Simulation summary

| Compound | Space group | System | Theory | Remark | Result |
|---|---|---|---|---|---|
| HfTaVSi6 | P2 | Sc substituting for Ta, 1 in 4 | HSE06 hybrid DFT | - | average DOS within approximately ±0.4 eV of the Fermi level 0.242 states/eV per atom |
| V₅Se₄ | I4/m | vanadium-site Si (12-fold site), 20% Si | mTASK | - | average DOS within approximately ±0.4 eV of the Fermi level 0.547 states/eV per atom |
| Ta₃TiP₄ | C2 | - | SOGGA | - | average DOS within approximately ±0.4 eV of the Fermi level 0.495 states/eV per atom |
| Mn2AuC | P63/mmc | neutral N interstitial, 32-atom cell | r²SCAN+rVV10 | - | average DOS within approximately ±0.4 eV of the Fermi level 0.360 states/eV per atom; spin polarization near E_F -35.38 %; net μ_spin per cell 42.43 μB; highest spin moment of any atom 2.838 μB |
| Hf₈CN₄ | R3̄m | Hf-site W (3-fold site), 1 in 32 | GGA-PBEsol | - | average DOS within approximately ±0.4 eV of the Fermi level 0.433 states/eV per atom |
| ScPd4As2 | P42/mnm | Si substituting for As, 1 in 8 | GGA-PBEsol | - | average DOS within approximately ±0.4 eV of the Fermi level 0.581 states/eV per atom |
| Rb₃PtO₄ | I4/mmm | - | GGA-PBEsol | - | average DOS within approximately ±0.4 eV of the Fermi level 0.953 states/eV per atom |
| CuInGa₄O₈ | F4̄3m | - | DFT-LDA | - | average DOS within approximately ±0.4 eV of the Fermi level 0.417 states/eV per atom; spin polarization near E_F -25.47 %; highest spin moment of any atom 0.112 μB |
| MgTi₅N₆ | C2/m | Ti-site Mo (site 3 of 3), 1 in 15 | HSEsol | - | average DOS within approximately ±0.4 eV of the Fermi level 0.222 states/eV per atom |
| LaSc2Ni | P4/mmm | - | r2SCAN meta-GGA | - | average DOS within approximately ±0.4 eV of the Fermi level 1.059 states/eV per atom |
| V₁₂MnAl₃ | Pmmm | - | MS-PBEl | - | average DOS within approximately ±0.4 eV of the Fermi level 1.109 states/eV per atom |
| Ru₃IrCu₂Al₆ | P4mm | neutral antisite Ru on the Al sublattice (site 4 of 6), 48-atom cell | r2SCAN meta-GGA | - | average DOS within approximately ±0.4 eV of the Fermi level 0.473 states/eV per atom |
| CrRu₅ | P6̄2m | - | BLYP | - | average DOS within approximately ±0.4 eV of the Fermi level 0.947 states/eV per atom |
| WMoRuNi | Pmm2 | Mo-site Fe, 1 in 8 | MGGAC | - | average DOS within approximately ±0.4 eV of the Fermi level 0.935 states/eV per atom |
| Pd7Al | Fm-3m | - | WC | - | average DOS within approximately ±0.4 eV of the Fermi level 1.164 states/eV per atom |
| BaAu₂InBi | I4̄m2 | In-site Ga, 1 in 5 | optB88-vdW | - | average DOS within approximately ±0.4 eV of the Fermi level 0.473 states/eV per atom |
| Ti₃CuZn₂ | P4/mmm | neutral antisite Cu on the Zn sublattice, 24-atom cell | r2SCAN meta-GGA | - | average DOS within approximately ±0.4 eV of the Fermi level 1.106 states/eV per atom |
| Au3Ag2 | I4/mmm | neutral Ag-on-Au antisite (next to 8 Ag and 4 Au), 25-atom cell | r2SCAN meta-GGA | - | average DOS within approximately ±0.4 eV of the Fermi level 0.240 states/eV per atom |
| Ti5Cu2Al3 | P-1 | neutral Cu-on-Ti antisite (next to 8 Al and 4 Ti), 30-atom cell | BEEF-vdW | - | average DOS within approximately ±0.4 eV of the Fermi level 0.922 states/eV per atom |
| WPt₁₂ | Im3̄ | - | OFR2 | - | average DOS within approximately ±0.4 eV of the Fermi level 1.091 states/eV per atom |
| Ta₄WC₂N₃ | P3m1 | neutral vacancy on the W sublattice, 40-atom cell | optB86b-vdW | - | average DOS within approximately ±0.4 eV of the Fermi level 0.394 states/eV per atom |
| Zr₃TaSe₇Te | Cm | neutral Te self-interstitial, 36-atom cell | BEEF-vdW | - | average DOS within approximately ±0.4 eV of the Fermi level 0.301 states/eV per atom |
| B2 YZn | Pm3̄m | - | GGA-PBEsol | - | average DOS within approximately ±0.4 eV of the Fermi level 0.912 states/eV per atom |
| BaSrZn₂ | R3m | - | r2SCAN meta-GGA | - | average DOS within approximately ±0.4 eV of the Fermi level 0.948 states/eV per atom |
| Y₃Cu₇Zn₂ | C2/m | Y-site Ta (16-fold site), 1 in 9 | vdW-DF3-opt1 | - | average DOS within approximately ±0.4 eV of the Fermi level 0.643 states/eV per atom |
| V₂Pd₂C | R3̄m | - | HSE06 hybrid DFT | - | average DOS within approximately ±0.4 eV of the Fermi level 0.654 states/eV per atom |
| Ta₃W₂Mo₃P₈ | Pm | - | HSE06 hybrid DFT | - | average DOS within approximately ±0.4 eV of the Fermi level 0.331 states/eV per atom |
| Ca₄AuZn | P4/mmm | neutral Ar at an interstitial site, 24-atom cell | r²SCAN+D3(BJ) | - | average DOS within approximately ±0.4 eV of the Fermi level 0.695 states/eV per atom |
| LaW₁₇C₁₈ | R3m | - | rSCAN | - | average DOS within approximately ±0.4 eV of the Fermi level 0.285 states/eV per atom |
| Mg₃AuAg₂ | P3̄m1 | neutral vacancy on the Ag sublattice (site 1 of 3), 36-atom cell | HISS | doubtful | average DOS within approximately ±0.4 eV of the Fermi level 0.236 states/eV per atom |
| Sr2Ag | C2/m | Ba substituting for Sr (3-fold site), 1 in 24 | HSE03 | - | average DOS within approximately ±0.4 eV of the Fermi level 0.744 states/eV per atom |
| Hf₅Si₃ | P6₃/mcm | - | AM05 | - | average DOS within approximately ±0.4 eV of the Fermi level 0.485 states/eV per atom |